Calculated properties

r2SCAN+rVV10 predicts that free-standing InSe monolayer with an Na adatom has a favoured charge state q for EF in the middle of the gap of 1 e.
dielectric-dependent range-separated hybrid r2SCAN gives free-standing 2H-WSe₂ monolayer with Ga at the W site a favoured charge state q for EF in the middle of the gap of 0.00 e, a most positive stable charge state of 1 e and a stable charge state, min. of -2 e.
rev-vdW-DF2 gives free-standing 2H-WS₂ monolayer with Cr at the W site a favoured charge state q for EF in the middle of the gap of 0.00 e.
r2SCAN+rVV10 gives an adatom of Ge on free-standing monolayer GeSe (puckered) a favoured charge state q for EF in the middle of the gap of 0.00 e.
rev-vdW-DF2 gives In adatom on free-standing phosphorene a favoured charge state q for EF in the middle of the gap of 1 e.
r2SCAN+rVV10 gives interstitial Se inside the layer in free-standing monolayer GaSe a favoured charge state q for EF in the middle of the gap of 0.00 e.
rev-vdW-DF2 gives (Fe_MoV_S) pair in suspended monolayer 2H-MoS₂ a favoured charge state q for EF in the middle of the gap of 0.00 e.
r2SCAN+rVV10 predicts that a double S vacancy on adjacent sites, one on each face of the sheet, in unsupported monolayer 1T-PtS₂ has a favoured charge state q for EF in the middle of the gap of 0.00 e.